Formula	Space group	Method	ΔE$_f$ [eV/atom]
ZrNi$_6$Si$_4$	P-6m2	AM05	-0.78